Calculated properties

At the LAK on r2SCAN geometries level, a Ga atom (bonded to 5 O at 1.90 to 2.10 Å) in amorphous In-Ga oxide (In:Ga = 2:1) (defect-free, quenched sample 5) (remark: such values missed their lab check; a learned potential made the glass) shows a ⁷¹Ga NMR quadrupolar coupling parameter C_Q of 10.7 MHz.
At the LAK on r2SCAN geometries level, a Ga atom (bonded to 4 O; 3.82 Å from the defect) at an O vacancy (charge 0; the missing O was bonded to 3 Ga; nearest metals Ga at 1.7 Å, Ga at 1.7 Å, Ga at 2.1 Å, Ga at 3.1 Å and Ga at 3.2 Å) in glassy Ga2O3 (remark: such values missed their lab check; a learned potential made the glass; the sign means little, as η is near 1) shows a ⁷¹Ga NMR quadrupolar coupling parameter C_Q of 22.1 MHz.
According to r²SCAN, a Ga atom (bonded to 4 O; 2.84 Å from the defect) at an O vacancy (charge +2; the missing O was bonded to 3 Ga and 1 Zn; nearest metals Ga at 1.9 Å, Ga at 2.3 Å, Zn at 2.5 Å, Ga at 2.8 Å and Ga at 3.0 Å) in amorphous gallium zinc oxide with an atomic Ga:Zn ratio of 5:1 (remark: such values missed their lab check; a learned potential made the glass; includes a lasting rearrangement of the glass) has a ⁷¹Ga NMR quadrupolar coupling parameter C_Q of 14.9 MHz and an EFG asymmetry parameter η of 0.04.
According to r²SCAN, a Ga atom (bonded to 4 O; 2.74 Å from the defect) at interstitial H (charge -1; as H on metal; nearest metals In at 1.7 Å, Ga at 2.3 Å, Ga at 2.7 Å, Ga at 2.9 Å and Ga at 3.0 Å) in amorphous indium gallium oxide with an atomic In:Ga ratio of 1:5 (remark: such values missed their lab check; a learned potential made the glass; usually not the lowest form at this charge; includes a lasting rearrangement of the glass) has a ⁷¹Ga NMR quadrupolar coupling parameter C_Q of 11.7 MHz and an EFG asymmetry parameter η of 0.64.
At the LAK on r2SCAN geometries level, a Ga atom (bonded to 4 O and 1 H; to 5 O without the defect; 1.87 Å from the defect) at an O vacancy holding two H (charge 0; as two H on metals; the missing O was bonded to 3 In and 1 Ga; nearest metals In at 2.1 Å, Ga at 2.2 Å, In at 2.4 Å, In at 2.4 Å and Ga at 3.7 Å) in amorphous multicomponent oxide with In, Ga and Zn cations in a mole ratio of 3:2:1 (remark: such values missed their lab check; a learned potential made the glass) shows a ⁷¹Ga NMR quadrupolar coupling parameter C_Q of 19.8 MHz.
At the HSE06 on r2SCAN geometries level, a Ga atom (bonded to 4 O; 3.91 Å from the defect) at interstitial H (charge +1; as a hydroxyl; nearest metals Ga at 2.5 Å, Ga at 2.5 Å, In at 2.8 Å, In at 2.8 Å and Ga at 3.2 Å) in amorphous InGaZnO4 (remark: such values missed their lab check; a learned potential made the glass; includes a lasting rearrangement of the glass) shows a ⁷¹Ga NMR quadrupolar coupling parameter C_Q of 13.8 MHz.
At the r²SCAN level, a Ga atom (neighbours O at 1.88, 1.92, 1.94 and 2.00 Å; H at 1.61 Å; nearest metal Ga at 2.99 Å; 1.61 Å from the defect) at an O vacancy holding one H (charge -1; as H on metal; the missing O was bonded to 1 In, 2 Ga and 1 Zn; nearest metals In at 1.6 Å, Ga at 2.0 Å, Ga at 2.1 Å, Zn at 2.7 Å and Ga at 3.5 Å) in amorphous multicomponent oxide with In, Ga and Zn cations in a mole ratio of 2:3:1 (remark: such values missed their lab check; a learned potential made the glass; it may ionize in a larger cell; metals trap two of the electrons, and in HSE06 such forms are almost never as stable as charge +1) shows a ⁷¹Ga NMR quadrupolar coupling parameter C_Q of 24.9 MHz and an EFG asymmetry parameter η of 0.86.
According to HSE06 on r2SCAN geometries, a Ga atom (bonded to 4 O; 3.43 Å from the defect) at an O vacancy (charge 0; the missing O was bonded to 3 In and 1 Ga; nearest metals In at 1.7 Å, In at 2.0 Å, In at 2.4 Å, Ga at 2.4 Å and Ga at 3.4 Å) in amorphous indium gallium oxide with an atomic In:Ga ratio of 1:1 (remark: such values missed their lab check; a learned potential made the glass) has a ⁷¹Ga NMR quadrupolar coupling parameter C_Q of 17.8 MHz.
According to r²SCAN, a Ga atom (bonded to 4 O; 3.46 Å from the defect) at interstitial H (charge -1; as H on metal; nearest metals Zn at 1.6 Å, Zn at 1.8 Å, Zn at 2.9 Å, In at 3.3 Å and Ga at 3.5 Å) in amorphous multicomponent oxide with In, Ga and Zn cations in a mole ratio of 1:2:1 (remark: such values missed their lab check; a learned potential made the glass; usually not the lowest form at this charge; includes a lasting rearrangement of the glass) has a ⁷¹Ga NMR quadrupolar coupling parameter C_Q of 14.7 MHz and an EFG asymmetry parameter η of 0.72.
At the r²SCAN level, a Ga atom (bonded to 4 O; 3.94 Å from the defect) at an O vacancy holding one H (charge -1; as H on metal; the missing O was bonded to 1 Ga and 2 Zn; nearest metals Zn at 1.5 Å, Zn at 2.1 Å, Ga at 2.7 Å, Ga at 2.9 Å and Ga at 3.4 Å) in amorphous gallium zinc oxide with an atomic Ga:Zn ratio of 1:1 (remark: such values missed their lab check; a learned potential made the glass; metals trap two of the electrons) shows a ⁷¹Ga NMR quadrupolar coupling parameter C_Q of 15.0 MHz and an EFG asymmetry parameter η of 0.72.
At the LAK on r2SCAN geometries level, a Ga atom (bonded to 4 O; 3.38 Å from the defect) at an O vacancy with one H 2.6 Å away (charge -1; as H on metal; the missing O was bonded to 1 Ga and 3 Zn; the metals nearest to the vacant site are Ga at 1.5 Å, Zn at 1.7 Å, Zn at 1.8 Å, Zn at 3.0 Å and Ga at 3.3 Å) in amorphous multicomponent oxide with In, Ga and Zn cations in a mole ratio of 1:3:2 (remark: such values missed their lab check; a learned potential made the glass; metals trap two of the electrons, and in HSE06 such forms are almost never as stable as charge +1) shows a ⁷¹Ga NMR quadrupolar coupling parameter C_Q of -22.5 MHz.
According to r2SCAN with semicore states, a Ga atom (bonded to 4 O at 1.82 to 1.86 Å) in amorphous indium gallium oxide with an atomic In:Ga ratio of 1:2 (defect-free, quenched sample 5) (remark: such values missed their lab check; a learned potential made the glass) has a ⁷¹Ga NMR quadrupolar coupling parameter C_Q of -16.3 MHz.